[PBEsol+DMFT] Mg2RhAl3 (R-3m), at 15 GPa: largest long-lived d-shell local moment in the paramagnetic state = 0.000 Bohr magnetons, maximum instantaneous local moment of a d shell = 1.016 Bohr magnetons, quasiparticle mass renormalisation = 1.015
[PBEsol+DMFT] Fe3V (Pm-3n): largest long-lived d-shell local moment in the paramagnetic state = 1.383 Bohr magnetons, maximum instantaneous local moment of a d shell = 2.186 Bohr magnetons, quasiparticle mass renormalisation = 3.172
[PBEsol+DMFT] Co4Ni2Pd3 (Immm): largest long-lived d-shell local moment in the paramagnetic state = 1.564 Bohr magnetons, maximum instantaneous local moment of a d shell = 1.866 Bohr magnetons, quasiparticle mass renormalisation = 4.362
[PBEsol+DMFT] CrGa (Pm-3m): largest long-lived d-shell local moment in the paramagnetic state = 2.876 Bohr magnetons, maximum instantaneous local moment of a d shell = 3.292 Bohr magnetons
[PBEsol+DMFT] WV2CrN4 (P3m1), ordered P3m1 structure with 9% unlike-atom pairs: largest long-lived d-shell local moment in the paramagnetic state = 1.004 Bohr magnetons, maximum instantaneous local moment of a d shell = 2.166 Bohr magnetons, quasiparticle mass renormalisation = 1.625
[PBEsol+DMFT] tetragonal Ru2Sr3O7, [110], [001] shear strain component = +3.6%: largest long-lived d-shell local moment in the paramagnetic state = 1.203 Bohr magnetons, maximum instantaneous local moment of a d shell = 1.836 Bohr magnetons, quasiparticle mass renormalisation = 2.617
[PBEsol+DMFT] Mn3Si (Fm-3m), +1% biaxial strain parallel to (001): largest long-lived d-shell local moment in the paramagnetic state = 2.242 Bohr magnetons, maximum instantaneous local moment of a d shell = 2.715 Bohr magnetons
[PBEsol+DMFT] RuLuSr2O6 (P4/mmm) (remark: not the ground state): largest long-lived d-shell local moment in the paramagnetic state = 2.251 Bohr magnetons, maximum instantaneous local moment of a d shell = 2.594 Bohr magnetons
[PBEsol+DMFT] CrMn2SiS6 (R3), using the Mn2CrGeS6 cell parameters: largest long-lived d-shell local moment in the paramagnetic state = 4.186 Bohr magnetons, maximum instantaneous local moment of a d shell = 4.274 Bohr magnetons
[PBEsol+DMFT] Ni7Pt (P-6m2), uniaxially strained by +1.5% along [11-20]: largest long-lived d-shell local moment in the paramagnetic state = 0.442 Bohr magnetons, maximum instantaneous local moment of a d shell = 1.050 Bohr magnetons, quasiparticle mass renormalisation = 2.261
[PBEsol+DMFT] ZnCu2O3 (Cmmm): largest long-lived d-shell local moment in the paramagnetic state = 0.762 Bohr magnetons, maximum instantaneous local moment of a d shell = 0.911 Bohr magnetons
[PBEsol+DMFT] Ta3TiB4 (Pmm2): largest long-lived d-shell local moment in the paramagnetic state = 0.040 Bohr magnetons, maximum instantaneous local moment of a d shell = 1.559 Bohr magnetons, quasiparticle mass renormalisation = 1.027